DFT results

crystal, symmetry, case, method, remark, result
Sn5O6, P2_1/c, "uniaxially strained by +2% along [001], zero transverse strain", PBE+D3(BJ), -, calculated band gap 1.55 eV
Nb3RuCN2, I4mm, at 2 GPa, PBE, -, volume 11.8 Å³/atom
Mn5Si3, P63/mcm, "+2% uniaxial strain along [11-20], other dimensions held", PBEsol, doubtful, energy relative to the unstrained cell 5.783 meV/atom
zinc-blende SiGe, F-43m, -, HSE06, -, calculated smallest direct gap 2.282 eV